Within rev-vdW-DF2, adsorbed Ir(C2H4)2(acac) on iridium (211) carrying 7.7 CO/nm² (1.82 nm² cell, acac: acetylacetonate) is found to have a shortest bond from adsorbate Ir to surface Ir of 2.63 Å, a shortest bond from adsorbate C to surface Ir of 2.25 Å, a longest Ir-C bond length within the adsorbate of 2.19 Å, a longest C-C bond length within the adsorbate of 1.50 Å, a longest Ir-O bond length within the adsorbate of 2.14 Å and a longest C-O bond length within the adsorbate of 1.26 Å.